Within r²SCAN, MgGaSn2 (Cmmm) is found to have an occupation n_4s per Ga atom of 1.5, a Ga 4s-band center vs. E_F (occupied states) of -5.07 eV, an occupation n_4p per Ga atom of 1.9, a Ga 4p-band center vs. E_F (occupied states) of -4.20 eV, an occupation n_5s per Sn atom of 1.6 and a Sn 5s-band center vs. E_F (occupied states) of -6.83 eV.